First-principles data

Mo(110)-(2×1) with 0.5 ML of O in threefold hollow sites, O atom (in ClMoO2; bonded to Mo, and to Mo of the surface) of the adsorbed product of the step MoO2Cl2 → MoO2Cl* + Cl*, coverage 0.89 per nm²; r2SCAN+rVV10 (remark: the product may have lower forms); O–Mo bond length 1.75 Å; O–Mo bond length to the surface 2.18 Å; Δz above the uppermost heavy atom of the adsorbate-free surface 1.1 Å